{"compound": "CoSi2(111) (bare, Si-Co-Si termination)", "system": "surface Co atom (bonded to 7 Si, and to S of the adsorbate; 0.5 Å below the adsorbate-free surface's top heavy atom) beside intact adsorbed thiophene, coverage 0.91 per nm²", "method": "RPBE ΔSCF on r2SCAN+rVV10 geometries", "remark": "its lab check passed, but had no case like this; its calibration, in a metal, may not carry over", "EB(Co 2p3/2) (EF = 0, calibrated to one experimental line) [eV]": 778.55}